PBEsol ΔSCF on r2SCAN+rVV10 geometries run on hydroxylated (-111) surface of monoclinic ZrO2 with 4.5 bridging OH groups per nm², surface O atom (bonded to H and Zr; accepting an H bond from S; 0.4 Å above the adsorbate-free surface's top heavy atom) beside intact adsorbed BuSH, surface coverage 0.75 nm⁻² (remark: its lab check passed, but had no case like this; at best metastable, as a reacted form is lower; a bond of the surface opens) finished: core-level O 1s binding energy (from the vacuum level of the adsorbate-free surface, calibrated to one measured line) = 535.70 eV, core-level O 1s binding-energy shift (relative to the substrate's own line) = 0.87 eV
HSE06 ΔSCF on r2SCAN+rVV10 geometries run on OH-terminated α-cristobalite SiO2(101) bearing 4.9 single Si–OH groups per square nanometer, O atom (in C3H11AlNO3; bonded to 2 O) of the adsorbed product of the step O-AlH2(NMe3)* + O3 → O-AlH(NMe3)(OOOH)* (earlier: AlH3(NMe3) binds at O-H and loses H as H2), surface coverage 0.61 nm⁻² (remark: its lab check passed, but had no case like this; the product may have lower forms; less sure, as electrons probably drifted into a level that the hole pulls down) finished: core-level O 1s binding energy (from the vacuum level of the adsorbate-free surface, calibrated to one measured line) = 541.82 eV, core-level O 1s binding-energy shift (relative to the substrate's own line) = 3.87 eV